Relaxed structures from a DFT study of interstitial H near the interface of amorphous ZrO2 on amorphous Al2O3

They can include metastable forms and reference structures, such as a clean host or a free molecule. Learned potentials proposed many of the starting structures, and made any amorphous part.

A periodic cell (Al52HO158Zr40, net moment 1 μB), relaxed in HSE06:
251
Lattice="11 0 0 0 11 0 0 0 23.5601" pbc="T T T"
O 0.706 4.498 0.148
Al 3.291 7.127 0.096
Zr 0.023 6.545 0.173
Zr 1.105 9.452 0.412
Zr 4.643 2.234 0.464
O 9.609 3.072 0.518
O 7.122 7.252 0.506
O 2.295 0.132 0.607
O 3.743 5.403 0.564
Zr 8.124 1.761 0.803
O 10.111 8.273 1.067
Zr 8.05 8.906 1.078
Zr 4.487 9.981 1.074
O 1.667 7.534 1.284
O 4.365 7.761 1.448
O 8.596 10.918 1.395
O 7.417 4.984 1.627
O 0.854 1.931 1.683
O 6.316 9.799 1.766
Zr 5.329 5.753 1.925
O 4.326 1.046 2.014
O 4.999 3.654 2.034
Zr 10.972 3.787 2.138
O 10.22 5.851 2.124
O 0.785 9.763 2.415
O 6.943 1.596 2.513
O 3.339 9.854 2.742
Zr 2.11 0.593 2.775
O 1.581 4.294 3.064
Zr 10.632 8.024 3.074
O 8.505 8.905 3.125
Zr 2.958 7.914 3.23
Zr 8.271 5.321 3.438
O 3.892 6.131 3.376
O 6.642 6.671 3.401
Zr 7.415 10.793 3.447
Zr 5.216 2.389 3.648
O 9.482 3.575 3.553
O 1.26 7.025 3.94
O 9.146 0.672 4.141
O 3.295 1.624 4.124
O 6.952 3.834 4.212
O 9.403 6.932 4.411
O 1.015 0.704 4.48
O 6.085 9.538 4.471
Zr 2.594 4.974 4.573
O 4.377 3.977 4.69
Zr 7.468 7.929 4.892
O 6.642 1.256 4.981
Zr 8.406 2.421 4.978
O 10.922 8.923 4.981
O 3.566 8.314 5.139
Zr 10.423 10.798 5.52
O 1.784 3.4 5.655
O 7.552 5.916 5.679
O 8.497 9.639 5.671
H 4.25 6.811 5.833
Zr 2.33 1.419 5.968
Zr 5.9 4.533 5.99
Zr 10.919 7.118 6.074
Zr 4.816 9.493 6.142
O 1.651 5.936 6.235
O 4.161 0.46 6.272
O 10.024 1.89 6.266
O 10.244 5.141 6.276
O 4.21 6.06 6.46
O 7.734 3.389 6.675
O 6.511 8.329 6.668
O 1.301 10.864 6.793
Zr 0.765 4.129 7.247
O 4.704 3.333 7.329
Zr 5.704 1.494 7.443
Zr 8.522 5.225 7.508
O 1.077 8.114 7.497
O 9.433 7.243 7.64
Zr 7.798 9.754 7.571
O 9.913 10.479 7.587
O 7.76 0.834 7.695
O 1.597 2.333 7.931
Zr 2.763 6.994 7.869
O 5.803 10.395 7.898
O 6.478 5.222 7.965
O 3.755 8.781 7.976
Zr 9.533 1.622 8.249
O 10.014 3.725 8.403
Zr 0.723 9.937 8.48
O 1.526 5.437 8.606
O 3.992 1.025 8.897
Zr 5.131 4.26 9.079
O 6.171 2.445 9.243
O 10.987 0.746 9.526
O 4.13 6.068 9.45
O 8.374 9.241 9.454
Zr 4.324 10.078 9.539
O 8.628 5.581 9.55
Zr 2.285 1.812 9.799
O 2.196 10.449 9.828
O 3.218 3.668 9.878
Zr 9.481 7.439 9.892
O 0.061 8.73 10.05
O 8.963 2.197 10.135
O 2.306 7.413 10.161
O 5.79 8.534 10.167
Zr 2.129 5.331 10.537
Zr 9.615 4.069 10.62
O 0.81 3.737 10.651
O 5.864 10.971 10.676
Zr 5.638 1.902 11.124
O 5.603 4.047 11.121
O 10.661 6.086 11.089
Zr 4.516 7.292 11.078
Zr 7.312 9.625 11.175
O 3.66 9.104 11.434
Zr 10.205 0.883 11.473
O 3.732 1.574 11.463
Zr 1.56 8.968 11.549
O 8.476 7.86 11.579
O 1.31 1.468 11.748
O 8.252 0.337 11.924
O 8.27 4.482 12.143
O 3.256 5.993 12.194
O 6.198 6.583 12.194
O 10.19 2.751 12.278
Al 6.553 4.851 12.293
O 10.986 10.136 12.288
Al 0.893 3.188 12.375
Al 2.753 1.232 12.923
O 6.489 2.099 12.945
Al 10.794 6.299 12.859
O 1.151 7.483 12.988
Al 7.586 7.365 13.111
O 6.998 9.114 13.148
O 0.73 4.815 13.194
O 2.13 10.489 13.403
Al 8.125 1.34 13.517
O 2.225 2.907 13.551
O 9.136 6.332 13.683
O 9.84 0.759 13.846
Al 2.768 6.618 13.818
O 4.25 0.666 13.856
O 6.65 4.659 14.049
Al 8.434 4.569 14.139
Al 0.34 10.688 14.064
O 3.559 8.209 14.159
Al 5.642 1.534 14.427
Al 3.588 10.031 14.443
O 8.656 2.832 14.452
O 7.049 0.459 14.713
O 4.407 5.894 14.657
Al 1.54 4.085 14.849
Al 6.875 9.685 14.83
O 6.802 7.353 14.899
O 0.859 1.202 15.092
Al 10.227 2.128 15.089
Al 4.926 7.563 15.192
Al 5.427 4.647 15.305
O 1.968 5.832 15.252
O 5.2 9.506 15.425
O 10.828 9.645 15.395
O 5.24 2.856 15.544
O 10.834 3.847 15.471
O 8.243 9.185 15.832
O 8.438 5.22 15.97
O 3.047 10.772 15.968
Al 8.215 7.32 16.093
Al 2.191 1.325 16.238
O 2.386 3.181 16.181
O 9.99 7.089 16.39
O 9.621 1.224 16.492
Al 9.329 10.425 16.546
Al 10.239 5.189 16.614
Al 0.066 8.465 16.69
O 4.355 7.383 16.856
Al 2.241 6.238 17
O 5.857 4.893 17.064
Al 4.354 10.312 17.177
Al 5.496 2.441 17.314
O 1.631 7.913 17.35
O 5.27 0.771 17.366
O 7.243 2.854 17.529
Al 7.645 4.659 17.507
O 0.706 5.493 17.547
Al 8.496 1.654 17.748
O 7.369 7.16 17.68
O 10.365 9.711 17.815
O 8.026 10.972 17.82
O 2.464 1.533 17.946
Al 2.527 3.375 17.976
Al 5.632 7.641 18.011
O 9.569 4.362 18.106
O 3.185 5.175 18.067
O 5.566 9.372 18.196
O 2.992 10.062 18.409
O 4.396 3.169 18.583
Al 4.893 4.988 18.634
Al 2.14 8.649 18.89
Al 6.926 10.212 18.923
O 1.151 3.539 19.148
Al 0.13 5.042 19.231
O 7.603 5.104 19.249
O 9.109 2.048 19.321
O 5.309 6.589 19.362
Al 10.69 10.371 19.432
Al 2.673 0.496 19.458
Al 8.01 6.934 19.465
O 9.744 6.811 19.668
O 7.676 8.819 19.716
O 0.85 0.624 19.762
Al 8.794 3.822 19.775
O 0.669 8.967 19.838
O 1.126 6.219 20.181
O 3.034 7.914 20.192
O 6.683 0.406 20.28
Al 0.987 2.302 20.403
O 2.739 1.996 20.47
O 5.32 4.435 20.455
Al 3.962 3.212 20.595
Al 0.009 7.53 20.609
O 9.44 10.777 20.576
Al 8.242 1.267 20.713
O 10.236 4.212 20.746
O 3.729 10.626 20.778
O 7.806 3.027 21.047
Al 2.687 6.301 21.031
Al 5.705 6.072 21.187
O 7.256 6.939 21.176
O 2.969 4.516 21.369
Al 7.237 8.672 21.424
Al 3.948 8.873 21.408
Al 5.255 0.275 21.46
O 5.049 2.216 21.604
O 5.652 9.354 21.701
Al 6.36 3.451 21.855
O 4.311 6.944 21.952
O 0.443 2.397 22.114
O 0.047 8.029 22.314
Al 9.506 10.616 22.33
O 8.443 1.001 22.481
Al 10.327 3.838 22.558
O 6.373 5.06 22.601
O 8.388 9.28 22.607
O 1.942 6.338 22.683
O 9.398 5.48 22.97
Al 2.482 4.534 23.137
O 3.104 8.92 23.071
O 0.045 10.926 23.085
O 5.074 0.341 23.243
Al 1.261 1.524 23.514
O 6.566 2.688 23.507
O 2.766 2.763 23.468
Al 7.727 5.69 23.55

A periodic cell (Al104HO316Zr80, net moment 1 μB), relaxed in HSE06:
501
Lattice="11 11 0 -11 11 0 0 0 23.5601" pbc="T T T"
Al 3.283 7.122 0.083
Al 3.274 18.134 0.099
O 0.694 4.497 0.15
Zr 0.015 6.543 0.174
O 0.701 15.504 0.152
Zr 0.014 17.549 0.17
Zr 1.091 9.45 0.401
Zr 4.614 13.236 0.435
Zr 1.099 20.463 0.403
O -1.409 3.072 0.516
O 7.112 7.239 0.498
O -3.888 7.262 0.495
Zr -6.367 13.23 0.458
O -1.393 14.075 0.525
O 3.736 5.4 0.554
O -8.715 11.144 0.591
O 2.285 11.132 0.598
O 3.725 16.408 0.564
Zr -2.883 12.774 0.796
Zr 8.109 12.776 0.814
O -0.895 8.273 1.068
Zr -2.957 8.915 1.076
Zr 8.038 8.882 1.054
Zr -6.525 9.982 1.066
Zr 4.465 9.974 1.05
O -0.917 19.268 1.061
O 1.662 7.537 1.274
O 1.643 18.553 1.272
O -6.636 7.756 1.445
O 4.357 7.758 1.433
O -2.416 10.926 1.385
O 8.558 10.928 1.422
O -3.59 4.992 1.603
O -3.591 15.976 1.621
O 0.837 1.938 1.677
O 6.297 9.783 1.737
O 0.856 12.936 1.686
O -4.694 9.802 1.759
Zr 5.321 5.744 1.919
Zr -5.672 5.769 1.906
O -6.682 12.043 2.009
O 4.337 12.056 1.998
O -6.013 14.652 2.029
O 4.986 14.651 2.013
O -0.789 5.848 2.118
O -0.78 16.846 2.117
Zr -0.04 3.789 2.151
Zr -0.006 14.807 2.16
O 0.776 9.77 2.407
O 0.738 20.805 2.386
O -4.073 12.605 2.496
O 6.956 12.61 2.603
O -7.699 9.85 2.71
O 3.333 9.853 2.722
Zr -8.918 11.591 2.768
Zr 2.081 11.578 2.773
O 1.563 4.302 3.075
Zr -0.375 8.03 3.078
O -2.499 8.923 3.121
O 8.479 8.921 3.112
O 1.59 15.306 3.105
Zr -0.351 19.038 3.064
Zr 2.955 7.907 3.21
Zr 2.98 18.915 3.269
Zr -2.737 5.336 3.409
O 3.885 6.123 3.364
O -4.353 6.688 3.385
O 6.638 6.678 3.387
Zr -3.602 10.809 3.435
Zr 7.416 10.756 3.389
Zr -2.729 16.325 3.429
O 3.926 17.12 3.389
O -1.544 3.573 3.555
Zr -5.8 13.386 3.642
Zr 5.171 13.378 3.607
O -1.515 14.587 3.561
O 1.259 7.037 3.927
O 1.261 18.06 3.904
O -1.869 11.682 4.13
O -7.725 12.615 4.116
O 3.29 12.583 4.123
O -4.053 14.841 4.206
O 6.94 14.928 4.223
O 9.012 11.673 4.259
O -1.609 6.936 4.405
O -1.602 17.946 4.39
O -4.938 9.536 4.452
O 6.109 9.617 4.498
O -10.024 11.719 4.471
O 0.996 11.703 4.477
Zr 2.59 4.979 4.583
Zr 2.658 15.972 4.613
O 4.406 14.906 4.709
O -6.63 14.97 4.688
Zr 7.47 7.921 4.893
Zr -3.542 7.963 4.877
O -0.093 8.926 4.981
O -4.372 12.261 4.959
Zr -2.602 13.43 4.973
Zr 8.331 13.482 5.025
O -0.071 19.949 4.955
O 3.585 8.311 5.111
O -7.536 8.392 5.155
O 6.435 12.505 5.191
Zr -0.6 10.805 5.521
Zr 10.408 10.804 5.539
O 1.779 3.404 5.652
O -3.488 5.992 5.716
O 8.542 9.546 5.71
O -2.516 9.657 5.668
O 1.819 14.391 5.673
O -3.444 16.922 5.672
H 4.24 6.806 5.838
Zr -8.684 12.418 5.961
Zr 2.32 12.397 5.973
Zr -5.102 15.53 5.989
Zr 5.837 15.749 5.992
Zr -0.102 7.128 6.084
Zr -6.21 9.478 6.138
Zr -0.087 18.147 6.076
O 1.625 5.941 6.233
Zr 4.799 9.474 6.159
O 1.623 16.93 6.163
O -0.982 1.931 6.276
O -0.785 5.155 6.282
O 4.129 11.42 6.315
O -6.852 11.46 6.27
O -0.983 12.89 6.259
O -0.757 16.165 6.296
O 4.18 6.047 6.452
O 4.18 16.906 6.471
O -3.263 3.478 6.691
O 6.495 8.315 6.66
O -4.496 8.351 6.661
O -3.244 14.406 6.671
O -9.714 10.876 6.786
O 1.276 10.854 6.787
Zr 0.74 4.124 7.237
O 4.89 14.274 7.208
Zr 0.773 15.141 7.24
O -6.309 14.327 7.323
Zr 5.753 12.432 7.442
O 1.116 19.099 7.446
Zr -2.488 5.244 7.527
O 1.068 8.12 7.5
Zr -5.325 12.483 7.456
Zr -2.479 16.234 7.508
Zr 7.816 9.71 7.58
Zr -3.219 9.763 7.574
O -1.108 10.489 7.589
O 9.93 10.467 7.599
O 7.785 11.811 7.639
O -1.568 7.261 7.655
O -3.26 11.846 7.68
Zr 2.903 17.918 7.661
O -1.579 18.271 7.652
O 1.581 2.336 7.926
Zr 2.737 6.987 7.88
O -5.21 10.396 7.905
O 5.822 10.37 7.923
O 1.593 13.319 7.925
O -4.547 5.293 7.974
O -7.225 8.754 7.96
O 3.751 8.769 7.973
O -4.533 16.218 7.959
Zr -1.484 12.634 8.244
Zr -1.433 1.609 8.25
O -0.989 3.729 8.419
O -0.97 14.731 8.407
Zr 0.699 9.943 8.484
O 1.583 16.473 8.543
Zr 0.757 20.875 8.46
O 1.513 5.421 8.603
O -7.023 12.017 8.893
O 4.015 12.02 8.922
Zr 5.13 15.243 9.034
Zr -5.884 15.254 9.073
O -4.847 13.441 9.243
O 6.187 13.431 9.223
O 4.116 17.076 9.446
O 0.016 0.741 9.526
O 4.119 6.059 9.452
O -2.64 9.243 9.456
O 8.375 9.251 9.474
Zr -6.676 10.061 9.535
Zr 4.314 10.065 9.548
O -0.029 11.751 9.521
O -2.378 16.583 9.546
O -2.387 5.58 9.561
O -8.797 10.423 9.813
O 2.187 10.455 9.817
Zr -8.737 12.79 9.791
Zr 2.281 12.809 9.792
O 3.247 14.656 9.769
O 3.205 3.654 9.874
Zr -1.532 7.439 9.901
Zr -1.52 18.441 9.907
O 0.068 19.713 10.041
O -2.038 2.175 10.12
O 2.289 7.402 10.15
O 0.049 8.73 10.052
O -2.049 13.208 10.128
O -5.223 8.524 10.174
O 5.778 8.529 10.17
O 2.31 18.415 10.316
Zr 2.121 5.314 10.533
Zr 2.174 16.349 10.483
Zr -1.394 4.055 10.618
O 0.853 14.757 10.645
Zr -1.381 15.079 10.617
O 0.798 3.728 10.656
O -5.141 10.973 10.665
O 5.835 10.963 10.706
O -0.352 6.08 11.088
Zr -6.517 7.302 11.098
Zr 4.505 7.281 11.077
Zr -5.384 12.9 11.125
Zr 5.62 12.905 11.101
O -5.41 15.045 11.118
O 5.619 15.057 11.067
O -0.363 17.083 11.1
Zr -3.705 9.623 11.177
Zr 7.299 9.625 11.187
O 3.639 9.094 11.428
Zr -0.795 0.86 11.463
O -7.322 9.14 11.456
Zr -0.806 11.89 11.469
O -7.287 12.562 11.461
O 3.713 12.63 11.469
O -2.535 7.861 11.584
Zr 1.541 8.958 11.552
O -2.54 18.861 11.587
Zr 1.574 19.96 11.57
O 1.302 12.469 11.74
O 1.296 1.452 11.754
O -2.757 11.339 11.922
O 8.244 11.332 11.921
O -2.742 4.474 12.139
O -2.738 15.482 12.134
O 3.239 5.991 12.192
O -4.815 6.58 12.2
O 6.185 6.579 12.192
O 3.271 16.921 12.206
O -0.827 2.732 12.269
Al -4.461 4.849 12.277
O -0.022 10.138 12.283
O -0.805 13.763 12.254
Al -4.454 15.847 12.286
O -0.035 21.12 12.293
Al 0.876 3.175 12.377
Al 0.898 14.203 12.367
Al -0.221 6.289 12.858
Al -8.261 12.223 12.925
Al 2.739 12.238 12.92
O -4.529 13.094 12.944
O 6.479 13.104 12.921
Al -0.209 17.295 12.869
O 1.134 7.478 12.988
O 1.15 18.471 13.016
Al -3.431 7.361 13.111
O -4.015 9.112 13.15
Al -3.428 18.36 13.115
O 0.707 4.803 13.197
O 6.98 9.109 13.154
O 0.699 15.803 13.223
O -8.884 10.475 13.403
O 2.118 10.494 13.406
O 2.214 2.903 13.547
Al -2.889 12.339 13.513
Al 8.12 12.342 13.504
O 2.209 13.901 13.56
O -1.88 6.325 13.682
O -1.877 17.33 13.688
Al 2.76 6.616 13.817
O 4.245 11.661 13.834
O -1.165 11.769 13.834
Al 2.761 17.591 13.811
O -6.766 11.66 13.86
O 9.825 11.752 13.851
O -4.37 4.641 14.038
O -4.357 15.659 14.043
Al -2.585 4.563 14.131
O -7.439 8.191 14.14
Al -10.677 10.679 14.062
Al 0.328 10.691 14.061
Al -2.574 15.57 14.134
O 3.546 8.212 14.157
O -2.354 2.829 14.447
Al -7.423 10.017 14.437
Al 3.58 10.036 14.44
Al -5.373 12.529 14.429
Al 5.633 12.54 14.4
O -2.351 13.833 14.439
O 4.396 5.896 14.649
O -3.961 11.458 14.712
O 7.034 11.466 14.701
O 4.396 16.881 14.672
Al 1.528 4.078 14.846
Al -4.14 9.684 14.829
Al 6.862 9.694 14.83
O -4.211 7.344 14.899
O 6.787 7.345 14.901
Al 1.518 15.082 14.854
O 0.849 1.196 15.085
Al -0.784 2.122 15.088
O 0.842 12.197 15.103
Al -0.786 13.127 15.089
O 1.957 5.826 15.248
Al -6.084 7.55 15.19
Al 4.914 7.564 15.189
Al 5.416 15.632 15.304
Al -5.582 15.65 15.296
O 1.958 16.825 15.258
O -5.814 9.5 15.423
O 5.19 9.508 15.428
O -0.189 9.643 15.389
O -0.188 20.643 15.4
O -0.176 3.839 15.474
O 5.23 13.835 15.548
O -5.771 13.861 15.535
O -0.181 14.837 15.491
O -2.773 9.181 15.833
O 8.228 9.185 15.83
O -2.576 5.214 15.966
O -7.972 10.755 15.963
O 3.054 10.793 15.964
O -2.574 16.216 15.971
Al -2.799 7.315 16.09
Al -2.798 18.319 16.09
O 2.377 3.173 16.176
Al -8.819 12.314 16.232
Al 2.178 12.332 16.238
O 2.376 14.184 16.183
O -1.024 7.085 16.385
O -1.025 18.087 16.393
Al -1.688 10.422 16.544
Al 9.32 10.423 16.543
O -1.404 12.22 16.485
O 9.616 12.224 16.496
Al -0.774 5.184 16.608
Al -0.775 16.187 16.618
Al 0.05 8.463 16.682
Al 0.052 19.462 16.691
O -6.656 7.386 16.857
O 4.335 7.375 16.85
Al 2.23 6.236 16.995
Al 2.229 17.236 17
O -5.158 15.892 17.06
O 5.846 15.886 17.062
Al -6.657 10.306 17.167
Al 4.341 10.314 17.183
O 1.615 7.911 17.342
O -5.749 11.773 17.332
Al -5.519 13.442 17.303
Al 5.487 13.43 17.321
O 1.619 18.912 17.348
O 5.27 11.759 17.428
Al -3.366 4.655 17.505
O 0.692 5.492 17.543
O -3.771 13.853 17.528
O 7.234 13.85 17.529
Al -3.371 15.66 17.506
O 0.694 16.494 17.55
O -3.642 7.157 17.68
Al -2.521 12.652 17.746
Al 8.489 12.654 17.748
O -3.647 18.158 17.676
O -0.647 9.71 17.81
O -2.986 10.968 17.823
O 8.014 10.974 17.813
O -0.651 20.708 17.817
O -8.551 12.527 17.941
O 2.454 12.536 17.947
Al 2.512 3.368 17.969
Al -5.378 7.644 18.01
Al 5.614 7.632 18.004
Al 2.516 14.378 17.976
O -1.443 4.36 18.104
O 3.169 5.17 18.063
O -1.441 15.365 18.112
O 3.174 16.178 18.072
O -5.442 9.375 18.195
O 5.543 9.36 18.196
O -8.016 10.06 18.406
O 2.968 10.062 18.401
Al 4.876 4.982 18.629
O -6.618 14.164 18.578
O 4.384 14.171 18.585
Al 4.884 15.989 18.631
Al 2.121 8.647 18.883
Al -4.08 10.204 18.928
Al 6.897 10.225 18.907
Al 2.129 19.65 18.886
O 1.137 3.536 19.142
Al 0.118 5.04 19.225
O -3.409 5.101 19.248
O 1.143 14.54 19.15
Al 0.119 16.04 19.232
O -3.41 16.108 19.248
O -1.907 2.048 19.325
O -1.901 13.048 19.316
O -5.698 6.59 19.361
O 5.289 6.584 19.356
Al -0.323 10.371 19.427
Al -0.325 21.37 19.43
Al -3.003 6.929 19.465
Al -8.341 11.493 19.454
Al 2.66 11.497 19.453
Al -3.002 17.941 19.457
O -1.27 6.81 19.67
O -3.336 8.81 19.721
O 7.66 8.832 19.702
O -1.272 17.822 19.667
Al -2.218 3.822 19.776
O 0.654 8.966 19.836
O -10.165 11.623 19.759
O 0.838 11.624 19.761
Al -2.217 14.825 19.773
O 0.66 19.97 19.838
O 1.113 6.218 20.176
O 3.019 7.912 20.182
O 1.112 17.221 20.182
O 3.025 18.914 20.187
O -4.328 11.405 20.276
O 6.671 11.409 20.283
Al 0.973 2.301 20.398
Al 0.976 13.301 20.403
O -5.695 15.432 20.449
O -8.276 12.994 20.466
O 2.729 12.995 20.471
O 5.312 15.434 20.453
Al -0.004 7.529 20.608
O -1.573 10.777 20.571
O 9.427 10.783 20.577
Al -7.053 14.208 20.588
Al 3.95 14.214 20.588
Al -0.004 18.534 20.607
O -0.774 4.211 20.743
Al -2.77 12.27 20.706
Al 8.23 12.269 20.72
O -0.776 15.212 20.748
O -7.282 10.624 20.775
O 3.718 10.624 20.767
Al 2.674 6.297 21.022
O -3.21 14.027 21.037
Al 2.675 17.305 21.026
O 7.799 14.029 21.057
Al -5.31 6.073 21.185
Al 5.696 6.072 21.176
O -3.752 6.931 21.184
O -3.761 17.951 21.164
O 2.955 4.513 21.361
Al -3.773 8.666 21.43
Al 7.221 8.683 21.406
Al -7.06 8.872 21.404
Al 3.935 8.87 21.395
O 2.959 15.521 21.364
Al -5.756 11.275 21.454
Al 5.241 11.273 21.451
O -5.965 13.213 21.597
O 5.034 13.222 21.608
O -5.357 9.353 21.696
O 5.636 9.355 21.697
Al -4.655 14.451 21.844
O -6.7 6.946 21.949
O 4.299 6.943 21.942
Al 6.348 14.454 21.855
O 0.43 2.401 22.11
O 0.429 13.398 22.113
O 0.042 8.031 22.314
Al -1.507 10.622 22.326
Al 9.495 10.619 22.326
O 0.032 19.037 22.31
O -2.565 12.009 22.474
O 8.432 12.003 22.495
Al -0.684 3.84 22.556
O -4.647 5.059 22.604
O -2.618 9.283 22.605
O 8.368 9.289 22.6
Al -0.681 14.839 22.564
O -4.633 16.061 22.587
O 1.93 6.334 22.677
O 1.93 17.344 22.678
O -1.61 5.484 22.962
O -1.611 16.48 22.965
Al 2.47 4.532 23.131
O -7.899 8.924 23.069
O 3.091 8.919 23.059
O 0.032 10.929 23.084
Al 2.469 15.542 23.13
O 0.027 21.933 23.085
O -5.935 11.34 23.237
O 5.054 11.341 23.23
Al 1.251 1.533 23.509
O 2.756 2.765 23.464
Al -3.283 5.705 23.527
Al 1.244 12.526 23.513
O -4.446 13.693 23.497
O 6.553 13.683 23.515
O 2.744 13.769 23.456
Al -3.28 16.675 23.544
